{"formula": "SnSiO4", "sg": "C2", "xc": "r2SCAN", "calculated direct band gap [eV]": 3.716}